DFT results

Q: What does r2SCAN+rVV10 give for Fm-3m HoTe(100) on Pm-3m Na3OCl(100) (remark: this method failed a lab check: work of separation)?
A: The work of separation W_sep is 1.81 J/m^2.

Q: What does r2SCAN+rVV10 give for tetragonal Sn(110)/hexagonal NbSi2(0001), fit 4?
A: The work of separation W_sep is 2.11 J/m^2, the d_min (film–substrate) is 2.69 Å and the contact potential difference is 0.448 eV.

Task: estimate the r2SCAN+rVV10 result for TaN(10-10) [P-6m2]/t-HfO2(001) (remark: this method failed a lab check: work of separation).
Answer: work of separation W_sep 0.831 J/m^2

Q: What does r2SCAN+rVV10 give for cubic ScPt(111)/fcc Cu(111), fit 2?
A: The work of separation W_sep is 2.95 J/m^2, the d_min (film–substrate) is 2.46 Å and the contact potential difference is -0.571 eV.

Task: estimate the r2SCAN+rVV10 result for P63/mmc Hf(10-10) on Fd-3m C(100) (remark: this method failed a lab check: work of separation).
Answer: work of separation W_sep 5.40 J/m^2

Task: estimate the r2SCAN+rVV10 result for Al3Sc(111) on Al-ended Ti2AlN(0001) (211 MAX structure).
Answer: work of separation W_sep 2.38 J/m^2, work of adhesion W_ad (at most 2γ_metal) 2.38 J/m^2, Young's contact angle 54.3 ° and interfacial separation 2.38 Å

Task: estimate the r2SCAN+rVV10 result for Fm-3m Cu(100) on Pm-3m SrZrO3(100) (remark: this method failed a lab check: work of separation).
Answer: work of separation W_sep 1.36 J/m^2

Task: estimate the r2SCAN+rVV10 result for P-3m1 TiTe2(0001) on P63mc CdS(11-20) (remark: this method failed a lab check: work of separation).
Answer: work of separation W_sep 0.273 J/m^2

Task: estimate the r2SCAN+rVV10 result for rhombohedral Bi2Te3(0001)/hexagonal MoSe2(0001).
Answer: work of separation W_sep 0.266 J/m^2, d_min (film–substrate) 3.67 Å and interface dipole potential step ΔV -0.0285 eV

Task: estimate the r2SCAN+rVV10 result for tetragonal ZrH2(112)/orthorhombic ZnSb(010) (remark: this method failed a lab check: work of separation).
Answer: work of separation W_sep 1.29 J/m^2

Task: estimate the r2SCAN+rVV10 result for Pnma GeS(100) on Pbam PbZrO3(011).
Answer: work of separation W_sep 0.432 J/m^2, d_min (film–substrate) 1.74 Å and interface dipole potential step ΔV -0.143 eV

Task: estimate the r2SCAN+rVV10 result for rhombohedral BaTiF6(11-20)/trigonal HfS2(0001).
Answer: work of separation W_sep 0.201 J/m^2, d_min (film–substrate) 2.90 Å and interface dipole potential step ΔV 0.0638 eV

Task: estimate the r2SCAN+rVV10 result for P63/mmc Hf3Al3C5(0001) on P-6m2 WC(10-10), fit 2.
Answer: work of separation W_sep 4.21 J/m^2, d_min (film–substrate) 1.99 Å and contact potential difference -2.06 eV

Task: estimate the r2SCAN+rVV10 result for Fm-3m Ar(100) on I-42m Zr3GeO8(001).
Answer: work of separation W_sep 0.178 J/m^2, d_min (film–substrate) 3.53 Å and interface dipole potential step ΔV -0.395 eV

Task: estimate the r2SCAN+rVV10 result for tetragonal Sn(110)/CrSi2-type NbGe2(0001).
Answer: work of separation W_sep 1.95 J/m^2, d_min (film–substrate) 2.71 Å and contact potential difference 0.0879 eV

Q: What does r2SCAN+rVV10 give for Fm-3m Ag(111) on Cmcm HfGe2(021)?
A: The work of separation W_sep is 1.74 J/m^2, the d_min (film–substrate) is 2.52 Å and the contact potential difference is -0.124 eV.

Q: What does r2SCAN+rVV10 give for stannite-type Ag2ZnSnS4(110)/tetragonal SrS2(100)?
A: The work of separation W_sep is 0.746 J/m^2, the d_min (film–substrate) is 2.42 Å and the interface dipole potential step ΔV is 0.663 eV.

Task: estimate the r2SCAN+rVV10 result for hexagonal Mg(10-10)/hexagonal Ba4Ta2O9(0001) (remark: this method failed a lab check: work of separation).
Answer: work of separation W_sep 0.238 J/m^2

Q: What does r2SCAN+rVV10 give for tetragonal Hf3Te2(001)/trigonal PtSe2(0001)?
A: The work of separation W_sep is 0.353 J/m^2, the d_min (film–substrate) is 3.45 Å and the contact potential difference is -0.892 eV.

Task: estimate the r2SCAN+rVV10 result for B1 MgO(100)/hexagonal WSe2(0001).
Answer: work of separation W_sep 0.425 J/m^2, d_min (film–substrate) 3.11 Å and interface dipole potential step ΔV -0.153 eV

Task: estimate the r2SCAN+rVV10 result for trigonal IrGe4(10-11)/rock-salt NbN(100).
Answer: work of separation W_sep 1.76 J/m^2, d_min (film–substrate) 2.15 Å and contact potential difference 1.50 eV

Task: estimate the r2SCAN+rVV10 result for P6222 NbGe2(0001) on P6222 TaGe2(0001), fit 3.
Answer: work of separation W_sep 4.02 J/m^2, d_min (film–substrate) 2.63 Å and contact potential difference -0.198 eV

Task: estimate the r2SCAN+rVV10 result for tetragonal CuBSe2(101)/orthorhombic Cu3AsS4(010).
Answer: work of separation W_sep 0.628 J/m^2, d_min (film–substrate) 2.15 Å and interface dipole potential step ΔV -0.251 eV

Q: What does r2SCAN+rVV10 give for Pbam Pb3O4(100) on Pm-3m BaSnO3(110)?
A: The work of separation W_sep is 1.38 J/m^2, the d_min (film–substrate) is 2.06 Å and the interface dipole potential step ΔV is -0.148 eV.